non-crystalline InGaZnO<sub>4</sub> formed by cooling at 270 kelvin per picosecond, O atom (neighbours Ga at 1.92 Å (which has 4 O), Zn at 2.03 Å (4 O), Zn at 2.07 Å (3 O), In at 2.12 Å (5 O); 2.48 Å from the defect) at an O vacancy (charge 0; the missing O was bonded to 2 In and 1 Zn; nearest metals Zn at 1.7 Å, In at 1.9 Å, In at 2.4 Å, Zn at 2.9 Å and Zn at 3.1 Å)
functional: HSE06 on r²SCAN geometries
remark: such values missed their lab check; a learned potential made the glass
¹⁷O quadrupolar coupling constant C_Q: -2.85 MHz
EFG asymmetry parameter η: 0.57